Computed values

Sb₂Ga₂STe₃Se₂ in No. 8 / PET-MAD-S 1.6 (machine-learned potential) (remark: doubtful: it includes the strain energy of another functional's geometry) / Sb₂Ga₂SSe₅–Sb₂Ga₂STe₅ mixing energy (Cm endmembers as reference): 17.92 meV atom⁻¹